Calculated properties

1. the gas-phase ligand exchange Al(CH3)2Cl + Si(CH3)3(N(CH3)2) → Al(N(CH3)2)(CH3)2 + SiCl(CH3)3: ωB97X-D3(BJ) Al–N internuclear separation for the new bond in the first-listed product 1.78 Å, Mayer bond order of the new Al-N bond in the first product 1.14, Hirshfeld charge of Al in the first product 0.57 e, d(Si–Cl) of the new bond in the second product 2.08 Å, Mayer bond order (MBO) of the newly formed Si–Cl bond in the second product 1.09, Hirshfeld charge on Si in the second product 0.39 e
2. intermediate for aqueous cleavage of the Al-N bond in the Al(OH)F(H2O)-NHAl(OH)2(H2O) cluster model of AlN by HF in the presence of H3O⁺, 3 further explicit waters, etchant at 1 mol/L, its parts already together, a path on which the metal first binds the new group; at this point: with the bond whole and a new group other than water on the metal: B3LYP-D4/C-PCM interatomic distance r(Al-N) for the bond to the departing group 2.000 Å
3. transition state in the aqueous cleavage of the Al-N bond of Al(OH)2(H2O)-NHAl(OH)2(H2O) (a cluster model of AlN) by HCl, 3 further explicit waters, etchant at 1 mol/L, its parts already together, direct path with no adduct; at this point: Al-Cl forms and Al-N breaks: B3LYP-D4/C-PCM interatomic distance r(Al-N) for the bond to the departing group 3.108 Å, imaginary frequency magnitude 102 cm^-1, forming Al–Cl bond distance 2.233 Å, ∠(forming bond, bond to LG) 176 degrees
4. first transition state in the aqueous cleavage of the Al-N bond of AlCl2(H2O)-NHAl(OH)2(H2O) (a cluster model of AlN) by H2O2 (keeping its O-O bond), 3 further explicit waters, etchant at 1 mol/L, a path on which the metal first binds the new group; at this point: Al-O forms and H transfer: B3LYP-D4/C-PCM interatomic distance r(Al-N) for the bond to the departing group 1.905 Å, imaginary frequency magnitude 414 cm^-1, forming Al–O bond distance 2.069 Å, ∠(forming bond, bond to LG) 84 degrees
5. product complex of the gas-phase ligand exchange Mo((CH3)3CN)2(N(CH3)2)2 + Al(CH3)3 → Mo((CH3)3CN)2(N(CH3)2)(CH3) + Al(N(CH3)2)(CH3)2, singlet: ωB97X-D3(BJ) d(Al–N) for the bond formed by the reaction 1.93 Å, MBO(Al–N) for the bond formed during the reaction 0.60
6. the gas-phase ligand exchange AlH(CH3)2 + Si(CH3)3(N(CH3)2) → Al(N(CH3)2)(CH3)2 + SiH(CH3)3: ωB97X-D3(BJ) Al–N internuclear separation for the new bond in the first-listed product 1.78 Å, Mayer bond order of the new Al-N bond in the first product 1.14, Hirshfeld charge of Al in the first product 0.57 e, d(Si–H) of the new bond in the second product 1.49 Å, Mayer bond order (MBO) of the newly formed Si–H bond in the second product 0.94, Hirshfeld charge on Si in the second product 0.36 e